Calculated properties

[AK13] Al4 As2 Ga1 Sb3 in I-4m2, #119: direction-averaged optical dielectric constant = 9.192, isotropically averaged refractive index n(λ → ∞) = 3.032
[r2SCAN+D3(BJ)-ATM] alpha-magnesium pyrophosphate: direction-averaged optical dielectric constant = 2.593, isotropically averaged refractive index n(λ → ∞) = 1.610; vs experiment: refractive index = 1.604 (monoclinic, at 589 nm)
[GGA-PBEsol] Ba2 Cd2 Cu2 S5 in C2/m, #12 (remark: doubtful): direction-averaged optical dielectric constant = 7.332, isotropically averaged refractive index n(λ → ∞) = 2.708
[GGA-PBEsol] strontium hafnium sulfide in I4/mcm, #140 (remark: doubtful): direction-averaged optical dielectric constant = 9.296, isotropically averaged refractive index n(λ → ∞) = 3.049
[LDA] rutile SnO2 in P42/mnm (remark: doubtful): direction-averaged optical dielectric constant = 4.692, isotropically averaged refractive index n(λ → ∞) = 2.166; vs experiment: electronic permittivity = 4.1 (approximate value), refractive index = 2 (rutile, approximate)
[GGA-PBEsol] Ag2 F2 Se1 Sr2 Te1 in Cmm2, #35 (remark: doubtful): direction-averaged optical dielectric constant = 6.309, isotropically averaged refractive index n(λ → ∞) = 2.512
[HLE16] Ba1 H1 Na1 O1 in P4/nmm, #129: direction-averaged optical dielectric constant = 3.203, isotropically averaged refractive index n(λ → ∞) = 1.790, refractive index difference n_e − n_o = 0.050
[GGA-PBEsol] cubic perovskite barium zirconate, initial space group P4/mbm: direction-averaged optical dielectric constant = 4.934, isotropically averaged refractive index n(λ → ∞) = 2.221, refractive index difference n_e − n_o = 0.000; vs experiment: electronic permittivity = 4